{"formula": "tetragonal magnesium dicarbide", "sg": "P4_2/mnm, No. 136", "case": "(100) face, 15.7 Å film", "xc": "vdW-DF3-opt1", "remark": "doubtful: it includes the strain energy of another functional's geometry", "surface energy [J/m²]": 1.28}
{"formula": "cubic RuRhAlSi", "sg": "F-43m, No. 216", "case": "neutral aluminum vacancy (V_Al), 32-atom cell, from the pure elements", "xc": "PBEsol", "remark": "doubtful", "formation energy [eV]": 0.99}
{"formula": "monoclinic Li2AlGaTe4", "sg": "Pc, No. 7", "xc": "optB88-vdW", "remark": "doubtful: it includes the strain energy of another functional's geometry", "formation energy [eV per atom]": -0.71}
{"formula": "tetragonal Sc8Ta", "sg": "I4/mmm, No. 139", "case": "neutral native scandium interstitial (Sc_i), 27-atom cell", "xc": "PBEsol", "density of states within about 0.4 eV of the Fermi level [states/eV per atom]": 1.382}
{"formula": "orthorhombic copper germanium selenide", "sg": "Cmc2_1, No. 36", "case": "(010) face, 10.1 Å film", "xc": "HISS", "electron affinity [eV]": 4.19}
{"formula": "HfZrSnS6", "sg": "R3", "case": "sheet, 2 layers", "xc": "r2SCAN+D3(BJ)+SOC", "electron affinity [eV]": 5.86}
{"formula": "Ti3Mo3PtAl", "sg": "R3", "case": "Cd substituting for Al, 1 in 4", "xc": "r2SCAN+SOC", "density of states within about 0.4 eV of the Fermi level [states/eV per atom]": 0.846}
{"formula": "orthorhombic Zn8N4H3F", "sg": "C222, No. 21", "xc": "HSE06", "formation energy [eV per atom]": -0.09}
{"formula": "YGaN2", "sg": "P3m1", "xc": "HSEsol", "calculated smallest direct gap [eV]": 2.268}
{"formula": "TaNb2W5", "sg": "Cmcm", "xc": "MS2", "density of states within about 0.4 eV of the Fermi level [states/eV per atom]": 0.523}
{"formula": "D022 TaPd3", "case": "scandium incorporated on the tantalum sublattice (Sc_Ta), 20% Sc", "xc": "r²SCAN", "lattice constant a [Å]": 3.910, "lattice constant c [Å]": 8.003, "mean distance from the doped site to its 12 nearest neighbours [Å]": 2.817, "change in volume per atom [%]": 0.743}
{"formula": "tetragonal Mg2Zn3Se5", "sg": "I-4m2, No. 119", "case": "(100) face, 4.1 Å film", "xc": "r²SCAN", "surface energy [J/m²]": 0.38}